Formula & System & Theory & Remark & Result \\
\hline
amorphous In-Ga-O with In:Ga = 1:5 & Ga atom (bonded to 4 O; to 5 O without the defect; 2.16 Å from the defect) at an O vacancy (charge +2; the missing O was bonded to 3 Ga; nearest metals Ga at 2.0 Å, Ga at 2.2 Å, Ga at 2.3 Å, Ga at 3.2 Å and Ga at 3.9 Å) & DFT (r2SCAN) & such values missed their lab check; a learned potential made the glass & ⁷¹Ga quadrupolar coupling constant C_Q -8.2 MHz; electric-field-gradient (EFG) asymmetry η 0.80 \\
amorphous In-Ga-O with In:Ga = 1:1 & Ga atom (with a share of the trapped electrons; neighbours O at 1.92, 1.99, 2.06 and 2.16 Å; nearest metal Ga at 2.56 Å; 1.7 Å from the defect) at an O vacancy (charge 0; the missing O was bonded to 1 In and 2 Ga; nearest metals Ga at 1.7 Å, Ga at 1.7 Å, In at 2.5 Å, In at 2.9 Å and Ga at 3.2 Å) & DFT (r2SCAN) & such values missed their lab check; a learned potential made the glass & ⁷¹Ga quadrupolar coupling constant C_Q -18.1 MHz; electric-field-gradient (EFG) asymmetry η 0.50 \\
a-InGaZnO$_4$ & Ga atom (bonded to 4 O; 3.75 Å from the defect) at interstitial H (charge +1; as a hydroxyl; nearest metals Zn at 2.4 Å, In at 2.7 Å, In at 2.9 Å, Zn at 2.9 Å and In at 2.9 Å) & DFT (r2SCAN) & such values missed their lab check; a learned potential made the glass; includes a lasting rearrangement of the glass; the sign means little, as η is near 1 & ⁷¹Ga quadrupolar coupling constant C_Q 11.5 MHz; electric-field-gradient (EFG) asymmetry η 0.91 \\
amorphous In-Ga-Zn oxide (In:Ga:Zn = 1:3:2) & Ga atom (bonded to 4 O; 3.92 Å from the defect) at interstitial H (charge -1; as H on metal; nearest metals Zn at 1.9 Å, In at 1.9 Å, Ga at 2.6 Å, In at 2.8 Å and Zn at 2.8 Å) & HSE06 on r2SCAN geometries & such values missed their lab check; a learned potential made the glass; usually not the lowest form at this charge; includes a lasting rearrangement of the glass & ⁷¹Ga quadrupolar coupling constant C_Q -20.9 MHz \\
amorphous Ga-Zn-O with Ga:Zn = 5:1 & Ga atom (with a share of the trapped electrons; neighbours O at 1.88, 1.93 and 1.94 Å; nearest metal Ga at 2.47 Å; 2.36 Å from the defect) at interstitial H (charge -1; as a hydroxyl; nearest metals Ga at 2.4 Å, Ga at 2.4 Å, Zn at 2.9 Å, Ga at 2.9 Å and Ga at 3.3 Å) & DFT (r2SCAN) & such values missed their lab check; a learned potential made the glass; metals trap two of the electrons, and in HSE06 such forms are almost never as stable as charge +1 & ⁷¹Ga quadrupolar coupling constant C_Q -25.2 MHz; electric-field-gradient (EFG) asymmetry η 0.64 \\
non-crystalline In–Ga–Zn oxide with [In]:[Ga]:[Zn] = 1:1:2 & Ga atom (bonded to 4 O; 2.67 Å from the defect) at interstitial H (charge +1; as a hydroxyl; nearest metals Zn at 2.3 Å, Ga at 2.4 Å, Ga at 2.7 Å, Zn at 2.9 Å and Zn at 3.1 Å) & DFT (r2SCAN) & such values missed their lab check; a learned potential made the glass; includes a lasting rearrangement of the glass & ⁷¹Ga quadrupolar coupling constant C_Q 16.5 MHz; electric-field-gradient (EFG) asymmetry η 0.33 \\
amorphous Ga-Zn oxide (Ga:Zn = 1:1) & Ga atom (bonded to 4 O; 3.16 Å from the defect) at an O vacancy holding one H (charge -1; as H on metal; the missing O was bonded to 2 Ga and 2 Zn; nearest metals Ga at 1.5 Å, Ga at 1.6 Å, Zn at 1.9 Å, Zn at 2.4 Å and Zn at 2.9 Å) & DFT (r2SCAN) & such values missed their lab check; a learned potential made the glass; metals trap two of the electrons, and in HSE06 such forms are almost never as stable as charge +1 & ⁷¹Ga quadrupolar coupling constant C_Q 21.8 MHz; electric-field-gradient (EFG) asymmetry η 0.26 \\
a-Ga$_2$O$_3$ & Ga atom (bonded to 5 O; to 6 O without the defect; 2.78 Å from the defect) at interstitial H (charge +1; as a hydroxyl; nearest metals Ga at 2.5 Å, Ga at 2.7 Å, Ga at 2.8 Å, Ga at 2.8 Å and Ga at 2.8 Å) & LAK on r2SCAN geometries & such values missed their lab check; a learned potential made the glass & ⁷¹Ga quadrupolar coupling constant C_Q 18.4 MHz \\
amorphous In-Ga-Zn oxide (In:Ga:Zn = 1:2:1) & Ga atom (bonded to 4 O at 1.85 to 1.87 Å), defect-free, quenched sample 3 & DFT (r2SCAN) & such values missed their lab check; a learned potential made the glass; the sign means little, as η is near 1 & ⁷¹Ga quadrupolar coupling constant C_Q 12.5 MHz; electric-field-gradient (EFG) asymmetry η 0.90 \\
non-crystalline In–Ga–Zn oxide with [In]:[Ga]:[Zn] = 2:3:1 & Ga atom (bonded to 5 O at 1.90 to 1.97 Å), defect-free quenched configuration #1 & DFT (r2SCAN) & such values missed their lab check; a learned potential made the glass & ⁷¹Ga quadrupolar coupling constant C_Q -13.6 MHz; electric-field-gradient (EFG) asymmetry η 0.76 \\
non-crystalline In–Ga–Zn oxide with [In]:[Ga]:[Zn] = 1:4:1 & Ga atom (bonded to 5 O at 1.87 to 2.11 Å), defect-free quenched configuration #2 & DFT (r2SCAN) & such values missed their lab check; a learned potential made the glass & ⁷¹Ga quadrupolar coupling constant C_Q -14.4 MHz; electric-field-gradient (EFG) asymmetry η 0.59 \\
amorphous In-Ga-Zn oxide (In:Ga:Zn = 3:1:2) & Ga atom (bonded to 5 O at 1.86 to 2.05 Å), defect-free, quenched sample 5 & DFT (r2SCAN) & such values missed their lab check; a learned potential made the glass & ⁷¹Ga quadrupolar coupling constant C_Q -18.6 MHz; electric-field-gradient (EFG) asymmetry η 0.74 \\